{"compound": "YInTe2", "space_group": "R-3m", "method": "DFT (r2SCAN)", "formation energy from the elements [eV per atom]": -1.17}
{"compound": "tetragonal Cs2MnCl5Br", "space_group": "I4mm, No. 107", "method": "hybrid DFT (HSE06)", "formation energy from the elements [eV per atom]": -1.52}
{"compound": "orthorhombic scandium vanadate (ScVO4)", "space_group": "Cmcm, No. 63", "method": "GAM", "remark": "doubtful: it includes the strain energy of another functional's geometry", "formation energy from the elements [eV per atom]": -2.50}
{"compound": "tetragonal AuH4WNS4", "space_group": "I-4, No. 82", "method": "r²SCAN+rVV10", "remark": "doubtful: it includes the strain energy of another functional's geometry", "formation energy from the elements [eV per atom]": -0.44}
{"compound": "monoclinic LaPdGa", "space_group": "C2/m, No. 12", "method": "DFT (r2SCAN)", "formation energy from the elements [eV per atom]": -0.85}
{"compound": "hexagonal HfPd2Si", "space_group": "P6_3/mmc, No. 194", "method": "DFT (r2SCAN)", "formation energy from the elements [eV per atom]": -0.75}
{"compound": "rhombohedral KInO2", "space_group": "R-3m, No. 166", "method": "RPA@r²SCAN", "formation energy from the elements [eV per atom]": -1.85}
{"compound": "orthorhombic V6Mo3MnCr2", "space_group": "Cmmm, No. 65", "method": "DFT-PBEsol", "formation energy from the elements [eV per atom]": -0.12}